CaBiO3 [R3] / DFT (r2SCAN) / density 6.64 g/cm³ / energy above competing phases 12 meV/atom / cohesive energy 4.56 eV/atom
Li6Bi2O7 [P21/c] / DFT (r2SCAN) / density 5.46 g/cm³ / cohesive energy 3.95 eV/atom / states at Fermi level 0.02 per eV per atom
Hf4Se [I-42d] / DFT (r2SCAN) / density 12.44 g/cm³ / energy above competing phases 87 meV/atom / cohesive energy 6.07 eV/atom / states at Fermi level 0.28 per eV per atom
LaHg5 [P-62m] / DFT (r2SCAN) / density 12.45 g/cm³ / energy above competing phases 0 meV/atom / cohesive energy 1.39 eV/atom / states at Fermi level 0.33 per eV per atom
TiVMo2 [Fm-3m] / DFT (r2SCAN) / density 8.08 g/cm³ / energy above competing phases 69 meV/atom / cohesive energy 5.19 eV/atom / states at Fermi level 1.22 per eV per atom
AcSi2 [I41/amd] / DFT (r2SCAN) / density 6.55 g/cm³ / energy above competing phases -36 meV/atom / cohesive energy 4.90 eV/atom / states at Fermi level 0.38 per eV per atom
CaIr [R-3m] / r2SCAN+rVV10 / density 6.75 g/cm³ / energy above competing phases 154 meV/atom / cohesive energy 5.17 eV/atom / states at Fermi level 0.77 per eV per atom
ZnIn3AsSe4 [P1] / r2SCAN+rVV10 / density 5.41 g/cm³ / energy above competing phases 5 meV/atom / cohesive energy 3.25 eV/atom
double perovskite NaBa2IO6 / r2SCAN+rVV10 / density 6.06 g/cm³ / energy above competing phases -89 meV/atom / cohesive energy 4.50 eV/atom
AgMnF6 [P-1] / r2SCAN+U / density 4.53 g/cm³ / energy above competing phases -54 meV/atom
Dy6Mn23 [Fm-3m] / DFT (r2SCAN) / density 7.23 g/cm³ / energy above competing phases -36 meV/atom / states at Fermi level 0.43 per eV per atom
RaBa5Ta36O96 [C2] / DFT (r2SCAN) / density 8.20 g/cm³ / energy above competing phases 8 meV/atom / cohesive energy 7.29 eV/atom